Computed values

* Cd2SSe (P3m1), neutral Se-on-S antisite (site 2 of 2), 32-atom cell: PBE0@PBE theoretical largest spacing between adjacent energy levels near the Fermi level 2.267 eV, theoretical ε(lowest unoccupied) − ε(highest occupied) 2.267 eV
* tetragonal Pt2ThSi2 (P4/nmm, No. 129), (100)-oriented surface, 6.4-Å-thick slab: GGA-PBEsol surface energy σ 1.70 J m⁻²